Simulation summary

Formula; Symmetry; System; Functional; Remark; Result
monoclinic gallia; -; gallium–aluminum complex (Ga_i–Al_Ga), charge +3, on the Ga site with 4 O at 1.84 to 1.87 Å, atom: O with 1 Al at 1.84 Å and 3 Ga at 1.85 to 2.16 Å, 1.7 Å from the defect; PBEsol ΔSCF on r²SCAN geometries; such values missed their lab check; "O 1s binding energy shift with respect to the corresponding site in the pristine bulk 1.60 eV; ΔE_B(O 1s) relative to the perfect-crystal O site average 1.71 eV"
bare hexagonal La2O3(0001); -; "surface O atom (bonded to 3 La, and to Hf of the adsorbate; 0.5 Å above the adsorbate-free surface's top heavy atom) beside the adsorbed product of the step HfCl4 → HfCl3* + Cl*, coverage 0.83 per nm²"; PBEsol ΔSCF on r²SCAN+rVV10 geometries; "its lab check passed, but had no case like this; the substrate's O line converged slowly; the product may have lower forms; a little less sure, as it converged slowly"; O 1s CLS relative to the substrate component 0.91 eV
bare RuAl(110); -; O atom (bonded to N, and to Ru of the surface) of intact adsorbed Co(CO)3(NO), coverage 1.00 per nm²; RPBE ΔSCF on r²SCAN+rVV10 geometries; "not checked against measurements; at best metastable, as a reacted form is lower"; O 1s CLS vs. N-bonded O in gas-phase Co(CO)3(NO) (WF of the adsorbate-free surface added) -4.63 eV
SiO2/Si(111); -; "O atom (bonded to 1 H at 0.97 Å and 2 Si at 1.75 to 1.86 Å; bonded to the added H; 1.0 Å into the amorphous SiO2 from the interface) at interstitial H (charge +1; 1.2 Å into the amorphous SiO2 from the interface) in a stack"; r²SCAN ΔSCF on HSE06 geometries; "atoms' shifts narrowly missed their lab check; one small model of the interface; a lower structure may be missing"; O 1s CLS vs. mean BE inside defect-free a-SiO2 2.42 eV
amorphous In-Ga-Zn oxide (In:Ga:Zn = 1:1:2); -; O atom (neighbours Ga at 1.84 Å (which has 5 O), Zn at 1.98 Å (4 O), In at 2.11 Å (5 O), In at 2.35 Å (6 O)), defect-free, quenched sample 3; LAK ΔSCF on r²SCAN geometries; "not checked against measurements; a learned potential made the glass"; O 1s XPS binding energy shift vs. the mean over O atoms in the defect-free film -0.08 eV
amorphous indium gallium oxide with an atomic In:Ga ratio of 2:1; -; O atom (neighbours Ga at 1.90 Å (which has 5 O), In at 2.03 Å (4 O), In at 2.04 Å (5 O)), sample 1, generated by quenching, no defect introduced; r²SCAN ΔSCF; "not checked against measurements; a learned potential made the glass"; O 1s XPS binding energy shift vs. the mean over O atoms in the defect-free film -0.04 eV
Mo(110) with half a monolayer of O adsorbed at three-fold hollows in a (2×1) pattern; -; O atom (bonded to C, and to 2 Mo of the surface) of intact adsorbed acetylacetone (enol), coverage = 0.89/nm2; r²SCAN ΔSCF on r²SCAN+rVV10 geometries; "not checked against measurements; at best metastable, as a reacted form is lower"; "core-level O 1s binding-energy shift (relative to O bonded to C in gaseous Hacac, after adding the adsorbate-free surface's work function) -0.03 eV; initial-state part of the O 1s shift (relative to O bonded to C in gaseous Hacac, after adding the adsorbate-free surface's work function) 2.83 eV; final-state (screening) part of the O 1s shift (relative to O bonded to C in gaseous Hacac, after adding the adsorbate-free surface's work function) -2.86 eV"
amorphous SiO2 with 4.1 F per nm²; -; "O atom (in C4H12HfO4; bonded to C and Hf; one of 3 alike) of reacted Hf(OMe)4 (split into C3H9HfO3 (on O) and CH3O (on Si)), coverage 0.69 per nm²"; r²SCAN ΔSCF on r²SCAN+rVV10 geometries; "not checked against measurements; one small patch, and a learned potential made the glass; the surface is metastable, as it has a lower form; other products may be lower"; "O 1s binding energy shift relative to O bonded to C and Hf in gas-phase Hf(OMe)4 -0.01 eV; initial-state part of the O 1s shift (relative to O bonded to C and Hf in gaseous Hf(OMe)4) 0.81 eV; final-state (screening) part of the O 1s shift (relative to O bonded to C and Hf in gaseous Hf(OMe)4) -0.82 eV"
amorphous Ga-Zn oxide (Ga:Zn = 2:1); -; "O atom (neighbours Ga at 1.90 Å (which has 4 O), Ga at 1.92 Å (4 O), Zn at 2.02 Å (4 O), Zn at 2.23 Å (5 O); 2.69 Å from the defect) at an O vacancy holding one H (charge +1; as H on metal; the missing O was bonded to 2 Ga and 1 Zn; nearest metals Ga at 1.8 Å, Zn at 2.2 Å, Ga at 2.8 Å, Ga at 3.1 Å and Ga at 3.3 Å)"; r²SCAN ΔSCF; "not checked against measurements; a learned potential made the glass; without the cell's charged background, about 0.2 eV higher per unit of positive charge"; O 1s XPS binding energy shift vs. the mean over O atoms in the defect-free film 0.75 eV
cubic carbon (C); Fd-3m; oxygen–magnesium complex (O_C–Mg_C), charge -2, atom: O with 2 C at 1.38 Å and 1 Mg at 1.72 Å, part of the defect; r²SCAN ΔSCF; such values missed their lab check; "O 1s core-level binding energy shift relative to interstitial O in charge state 0 -0.92 eV; initial-state component of the O 1s XPS chemical shift, referenced to the oxygen interstitial in the 0 charge state -0.61 eV; O 1s XPS shift due to final-state effects (referenced to interstitial oxygen in the 0 charge state) -0.31 eV"
pristine Pt(111); -; "O atom (in ClMoO2; bonded to Mo, and to Pt of the surface) of the adsorbed product of the step MoO2Cl2 → MoO2Cl* + Cl*, coverage = 0.94/nm2"; r²SCAN ΔSCF on r²SCAN+rVV10 geometries; "not checked against measurements; the program warned about the relaxation's electronic state; the product may have lower forms"; "O 1s CLS vs. Mo-bonded O in gas-phase MoO2Cl2 (WF of the adsorbate-free surface added) -2.83 eV; initial-state component of the O 1s binding energy shift with respect to O bound to Mo in gaseous MoO2Cl2, vacuum-referenced by adding the adsorbate-free surface's work function 0.17 eV; screening term in ΔE_B(O 1s) relative to Mo-bound O in MoO2Cl2(g), with the adsorbate-free work function φ added to the Fermi-referenced E_B -3.00 eV"
monoclinic hafnium dioxide; P21/c; interstitial rhodium (Rh_i), charge +1, atom: O with 1 Rh at 2.04 Å and 3 Hf at 2.10 to 2.21 Å, 2.0 Å from the defect; PBEsol ΔSCF on r²SCAN geometries; such values missed their lab check; "O 1s binding energy shift with respect to the corresponding site in the pristine bulk 0.82 eV; ΔE_B(O 1s) relative to the perfect-crystal O site average 0.59 eV"
amorphous indium zinc oxide with an atomic In:Zn ratio of 5:1; -; "O atom (of a hydroxyl; neighbours In at 2.14 Å (which has 5 O), Zn at 2.46 Å (5 O), In at 2.48 Å (6 O), In at 2.52 Å (6 O); H at 1.012 Å; 1.01 Å from the defect) at interstitial H (charge -1; as a hydroxyl; nearest metals In at 2.6 Å, In at 2.7 Å, In at 2.8 Å, In at 2.9 Å and In at 2.9 Å)"; LAK ΔSCF on r²SCAN geometries; "a learned potential made the glass; it may ionize in a larger cell; metals trap two of the electrons, and in HSE06 such forms are almost never as stable as charge +1; includes a lasting rearrangement of the glass; without the cell's charged background, about 0.2 eV higher per unit of positive charge"; O 1s XPS binding energy shift vs. the mean over O atoms in the defect-free film 1.54 eV
SiO2 on InGaZnO4 (both amorphous); -; "O atom (bonded to 1 Si at 1.60 Å and 1 In at 2.01 Å with an angle of 136°; 1.5 Å from the defect's centre; 1.1 Å into the amorphous SiO2 from the interface) at interstitial H (charge +1; at the interface) in a stack"; HSE06 ΔSCF; "atoms' shifts narrowly missed their lab check; one small model of the interface; includes a wider rearrangement of the stack"; O 1s binding energy shift with respect to the same atom without the defect 1.31 eV
a-InGaZnO4 obtained at a quenching rate of 3 K ps⁻¹; -; "O atom (neighbours Ga at 1.88 Å (which has 4 O), In at 2.13 Å (6 O), In at 2.15 Å (5 O); 2.44 Å from the defect) at an O vacancy holding one H (charge +1; as H on metal; the missing O was bonded to 3 In and 1 Zn; nearest metals In at 2.1 Å, In at 2.1 Å, In at 2.5 Å, Zn at 2.7 Å and Ga at 3.1 Å)"; r²SCAN ΔSCF; "not checked against measurements; a learned potential made the glass; without the cell's charged background, about 0.2 eV higher per unit of positive charge"; O 1s XPS binding energy shift vs. the mean over O atoms in the defect-free film -0.18 eV
amorphous InGaZnO_x (In/Ga/Zn molar ratio 1/3/6); -; "O atom (of a hydroxyl; neighbours Zn at 1.94 Å (which has 3 O), Zn at 2.01 Å (4 O), Zn at 2.15 Å (4 O); H at 0.994 Å; 0.99 Å from the defect) at interstitial H (charge +1; as a hydroxyl; nearest metals Zn at 2.4 Å, Zn at 2.5 Å, Zn at 2.5 Å, Zn at 2.6 Å and Ga at 2.8 Å)"; LAK ΔSCF on r²SCAN geometries; "a learned potential made the glass; without the cell's charged background, about 0.2 eV higher per unit of positive charge"; O 1s XPS binding energy shift vs. the mean over O atoms in the defect-free film 2.14 eV